Within LAK ΔSCF on r²SCAN geometries, a Zr atom (bonded to 7 O at 2.06 to 2.43 Å and 1 N at 2.82 Å; 2.9 Å into the amorphous ZrO2 from the electrode's outer plane) in a stack of amorphous ZrO2 film with TiN(001) top and bottom electrodes (remark: atoms' shifts narrowly missed their lab check; one small model of the interface; the stack has a lower, rebuilt form; a final state screened by an electron from the metal, up to 1 eV under the poorly screened one; the oxide's binding energies are probably too high) is found to have a Zr 3d core-level shift relative to the free ZrF4 molecule (solid BE from EF, molecular BE from E_vac) of -8.31 eV.